Simulation summary

At the r2SCAN+rVV10 level, spinel Y2MgS4 (space group Fd-3m) shows a compression modulus of 68 GPa. According to r2SCAN+rVV10, Bi2SnSe4 (space group R-3m) has a ρ$_{calc}$ of 7.09 g/cm^3, an E$_{compound}$ − E$_{competing}$ phases of 9 meV atom⁻¹ and a cohesive energy of 3.19 eV atom⁻¹. At the r2SCAN+rVV10 level, ZrSiPo (space group P4/nmm) shows a magnetic moment of 0.00 μB per atom. According to r2SCAN meta-GGA, CaMg4Pd2 (space group P42/mnm) has a compression modulus of 57 GPa. At the HSE06 hybrid DFT level, K4ZnAs2 (space group R-3m) shows a calculated band gap of 1.43 eV. Experiment gives FeB (Pnma) a band gap of 0 eV (a metal, no gap). According to r2SCAN+DMFT at 600 K with a fixed double counting, paramagnetic, FeB (space group Cmcm, No. 63) has a paramagnetic DMFT band gap of 0.0 eV, a maximum root-mean-square z component of the instantaneous local moment in DMFT of 1.88 μB and a DMFT long-time local moment along one axis in the paramagnetic state, maximum over sites of 0.89 μB. At the HSE06 hybrid DFT level, VO (space group Pmmn, No. 59) shows a calculated band gap of 3.23 eV. At the r2SCAN meta-GGA level, KBaCoH$_{6}$ (space group F-43m, No. 216) (remark: not an altermagnet) shows a current spin polarization P (maximized over direction) of 0.00 %, a maximal altermagnetic spin-splitting energy of 0.00 eV and an average altermagnetic spin splitting of 0.000 eV. According to r2SCAN+U+rVV10, brucite-type Fe(OH)$_{2}$ has a shear modulus of elasticity of 25 GPa and a Young modulus of 67 GPa. According to diffusion Monte Carlo on cohesion (with LDA's fixed nodes, against r2SCAN), Cs$_{3}$OCl (space group Pnma, No. 62) has a diffusion Monte Carlo correction to the cohesive energy of 0.07 eV atom⁻¹. According to r2SCAN meta-GGA, MnCo$_{3}$Ga$_{4}$ (space group P4/mmm, No. 123) has a shear modulus of elasticity of 72 GPa and a Young modulus of 186 GPa. As measured, GaP (F-43m) has a smallest direct gap of 2.74 eV. At the HSE06 hybrid DFT level, GaP shows a calculated minimum direct band gap of 2.79 eV. At the derived from AFQMC on cohesion (with the RPA's size correction) level, Mg2ZnO3 (space group P-3m1) shows a cohesive energy gain due to electron correlation of 1.54 eV atom⁻¹. At the r2SCAN meta-GGA level, Ti$_{3}$AlB$_{4}$ (space group Pmmm, No. 47) shows a volume per atom of 10.2 Å³/atom. At the r2SCAN meta-GGA level, AgCuHgSiS$_{4}$ (space group I-4, No. 82) shows a ρ$_{calc}$ of 5.30 g/cm^3, an E$_{compound}$ − E$_{competing}$ phases of 7 meV atom⁻¹ and a cohesive energy of 3.42 eV atom⁻¹. In the lab, Fe0.9O (alloy, Fm-3m) shows a saturation magnetisation of 0.276 T (low temperature, anomalous ferromagnetic-like off-stoichiometric sputtered film, antiferromagnetic in bulk, SQUID magnetometry). According to r2SCAN+U, Fe$_{9}$O$_{10}$ (space group P-1, No. 2) has a largest atomic magnetic moment of 3.93 μB, a saturation magnetic polarisation J$_{s}$ of 0.35 T and an energy gain of the FM state over the most stable alternative spin configuration of -45 meV per magnetic atom.